compound, space group, system, method, remark, result, measured
Ge1 Si1, P3̄m1, -, PBE, -, shear modulus (Hill average) 54.46 GPa; Young's modulus (Hill average) 131.1 GPa; elastic constant C11 155.2 GPa; elastic constant C12 39.53 GPa; elastic constant C13 24.32 GPa; elastic constant C33 176.5 GPa, -
Se1 Te1 Zr1, P6₃mc, -, rVV10, -, shear modulus (Hill average) 13.68 GPa; Young's modulus (Hill average) 36.12 GPa; elastic constant C11 88.60 GPa; elastic constant C12 34.01 GPa; elastic constant C13 14.18 GPa; elastic constant C33 36.63 GPa, -
C2 Ga1 Ge1 Re4 Y2, Amm2, -, PET-OMat-S (machine-learned potential), -, shear modulus (Hill average) 60.81 GPa; Young's modulus (Hill average) 164.4 GPa, -
Al1 Ga1 In2 O6, Cm, -, MACE-MPA-0+D3(BJ) (machine-learned potential), -, shear modulus (Hill average) 48.21 GPa; Young's modulus (Hill average) 125.4 GPa, -
O2 Ti1, P4₂/mnm, with the lattice vectors of SnO₂, PET-OMAD-S+D3(BJ) (machine-learned potential), -, shear modulus (Hill average) 78.81 GPa; Young's modulus (Hill average) 186.9 GPa; elastic constant C11 145.7 GPa; elastic constant C12 39.86 GPa; elastic constant C13 83.81 GPa; elastic constant C33 245.6 GPa, "unstrained O2 Ti1 (rutile, P42/mnm): shear modulus 113.6 GPa (298 K), Young's modulus 283 GPa (ceramic), C11 273 GPa (single crystal, 293 K), C12 176 GPa (single crystal, 293 K), C13 149 GPa (single crystal, 293 K), C33 484 GPa (single crystal, 298 K, adiabatic)"
C4 Hf3 W1, Pm3̄m, -, MACE-MPA-0 (machine-learned potential), -, shear modulus (Hill average) 214.9 GPa; Young's modulus (Hill average) 525.1 GPa; elastic constant C11 643.7 GPa; elastic constant C12 150.1 GPa; elastic constant C44 195.9 GPa, -
Ca2 Cl1 N1, P3̄m1, -, SevenNet-0+D3(BJ) (machine-learned potential), -, shear modulus (Hill average) 28.78 GPa; Young's modulus (Hill average) 74.35 GPa; elastic constant C11 121.1 GPa; elastic constant C12 48.38 GPa; elastic constant C13 17.84 GPa; elastic constant C33 127.2 GPa, -
Ba3Bi2O6, I4/mmm, -, MACE-MPA-0 (machine-learned potential), -, shear modulus (Hill average) 34.48 GPa; Young's modulus (Hill average) 88.37 GPa; elastic constant C11 143.3 GPa; elastic constant C12 54.03 GPa; elastic constant C13 28.50 GPa; elastic constant C33 109.7 GPa, -
As1 Hg1 N1 Sn1, P3m1, -, PBE, doubtful, shear modulus (Hill average) 21.61 GPa; Young's modulus (Hill average) 57.38 GPa; elastic constant C11 100.6 GPa; elastic constant C12 41.07 GPa; elastic constant C13 27.19 GPa; elastic constant C33 107.8 GPa, -
Ta1 Te4, P4/mcc, -, PET-OMAD-S (machine-learned potential), -, shear modulus (Hill average) 21.98 GPa; Young's modulus (Hill average) 54.23 GPa; elastic constant C11 80.93 GPa; elastic constant C12 10.31 GPa; elastic constant C13 9.68 GPa; elastic constant C33 84.22 GPa, -
SnWTe4, P2/m, -, PET-OMAD-S (machine-learned potential), -, shear modulus (Hill average) 21.37 GPa; Young's modulus (Hill average) 54.18 GPa; Poisson's ratio (Hill average) 0.268; longitudinal speed of sound in a polycrystal 2.897 km/s; transverse speed of sound in a polycrystal 1.632 km/s; elastic Debye temperature 177.9 K, -
Cl1 H2 Lu1, P6/mmm, -, PET-OMAD-S (machine-learned potential), -, shear modulus (Hill average) 25.59 GPa; Young's modulus (Hill average) 68.02 GPa; elastic constant C11 132.8 GPa; elastic constant C12 44.31 GPa; elastic constant C13 -4.01 GPa; elastic constant C33 268.3 GPa, -
ZrTa3Si4, Pmm2, -, PET-OMAD-S (machine-learned potential), -, shear modulus (Hill average) 67.14 GPa; Young's modulus (Hill average) 177.2 GPa; Poisson's ratio (Hill average) 0.320; longitudinal speed of sound in a polycrystal 5.146 km/s; transverse speed of sound in a polycrystal 2.649 km/s; elastic Debye temperature 349.1 K, -
Si11 Sn1, C2, -, GFN1-xTB (tight binding), -, shear modulus (Hill average) 43.37 GPa; Young's modulus (Hill average) 111.1 GPa; Poisson's ratio (Hill average) 0.281; Vickers hardness (empirical estimate) 6.549 GPa; longitudinal speed of sound in a polycrystal 7.375 km/s, -
C4 Hf1 Nb1 Ta2, P2/m, -, PET-OMAD-S (machine-learned potential), -, shear modulus (Hill average) 158.6 GPa; Young's modulus (Hill average) 400.2 GPa; Poisson's ratio (Hill average) 0.262; longitudinal speed of sound in a polycrystal 6.250 km/s; transverse speed of sound in a polycrystal 3.549 km/s; elastic Debye temperature 524.5 K, -
wurtzite GaAs, P6₃mc, -, LDA, -, shear modulus (Hill average) 45.05 GPa; Young's modulus (Hill average) 112.5 GPa; elastic constant C11 140.8 GPa; elastic constant C12 49.10 GPa; elastic constant C13 31.45 GPa, GaAs (F-43m): Young's modulus 116 GPa; GaAs (phase not stated): shear modulus 46.6 GPa (isotropic average)